DFT results

In the lab, CsF (Fm-3m) at ambient pressure shows a band gap of 10.0 eV. TASK gives rock-salt cesium fluoride (under 3 GPa) a theoretical energy band gap of 7.74 eV.